Simulation summary

At the r2SCAN level, MgNb2S6 [C2/m] shows an E_f of -1.02 eV per atom.

At the r2SCAN level, LaSe8Y3 [Cm] shows a shear modulus (VRH average) of 23.17 GPa, a Young's modulus E in the Hill approximation of 61.64 GPa, a frequency of the highest optical mode at Γ in the computed cell of 283.4 cm⁻¹, a ν_VRH of 0.331, a polycrystalline longitudinal sound velocity of 4.194 km s⁻¹ and a S-wave velocity of the polycrystalline material of 2.110 km s⁻¹.

According to PBEsol, ordered LiNaSe0.5Te0.5 [P4mm] (remark: without LO-TO splitting) has an ω_max(Γ) of 368 cm⁻¹.

According to rev-vdW-DF2, NbTe2Br2 [P-1] has a calculated bandgap of 0.45 eV.

At the PBEsol level, Ba2O6RuSc [Fm-3m] (remark: not the ground state) shows a calculated bandgap of 0.00 eV.

According to r²SCAN+rVV10, ordered WSe1.25Te0.75 [P3m1] (under uniaxial strain of +3% in the [1-100] direction) has a lattice parameter a of 3.456 Å, a unit cell dimension c of 26.98 Å, a theoretical density of 9.165 g/cm^3, a ⟨d_NN⟩ of 2.598 Å, a minimum first-shell coordination distance d_min of W of 2.542 Å and a d_max from W to its first coordination shell of 2.726 Å.

According to rVV10, GeTe2 [P-3m1] has a lowest q = 0 optical phonon frequency ν_opt (minus sign if imaginary) of 100.3 cm⁻¹.

According to LDA, P4V [C2/c] ((100) in-plane biaxial strain of -0.8%) has a density of states within about 0.2 eV of the Fermi energy of 0.466 states/eV per atom, an E_strained − E_unstrained of 1.500 meV per atom and an average in-plane normal stress (+ tensile, − compressive) of -2.083 GPa.